* Na₄CuAuSb₂ [Pnnm]: r²SCAN+rVV10 formation energy -0.4 eV per atom
* Mn₂PdH [I4̄m2]: r2SCAN meta-GGA rms group velocity of electrons at the Fermi energy 5.14 10⁵ m/s, difference in squared plasma frequency (majority spin minus minority spin) 6.2 eV²
* LiAlSnSe4 [I-4]: r2SCAN meta-GGA net magnetization 0.0 Bohr magnetons per atom
* TiVSnC [P3̄m1]: r²SCAN+rVV10 cell volume per atom 14 Å³/atom
* Sc₅Tl₃ [P6₃/mcm]: DFT (PBEsol) current spin polarization (I_maj − I_min)/(I_maj + I_min) 0.0 %
* Pb2GeS4 [P21]: r²SCAN, of the electrons alone, at long wavelengths optical anisotropy Δn 0.143, index of refraction (n) 2.789
* Hg₂NI [Fd3̄m]: HSE06 hybrid DFT calculated VBM–CBM gap 1.5 eV
* NbBeZn [Imma]: DFT (PBE) formation energy -0.1 eV per atom